Sc3Cu2Zn (P4/mmm), +0.5% uniaxial strain along [110] / r2SCAN / lattice constant a 3.259 Å / lattice constant c 9.885 Å / density 5.178 g/cm³ / mean distance to the nearest neighbour 2.808 Å / shortest distance from Cu to its first shell of neighbours 2.787 Å / longest distance from Cu to its first shell of neighbours 2.834 Å
Mg2SiGeP3Bi (P1, No. 1) / r2SCAN+SOC / hole mass (harmonic mean over directions) 0.284 m_e / energy of mixing from Mg2Si2P3Bi and Mg2Ge2P3Bi in the C2 structure -0.991 meV/atom
Rb2YScS4 (P-3m1), on the lattice of Cs2YScS4 / LDA / theoretical smallest direct gap 2.255 eV
Ni2AlSi (Fm-3m), on the lattice of Ru2AlSi / TM / magnetic moment 0.00 μB/atom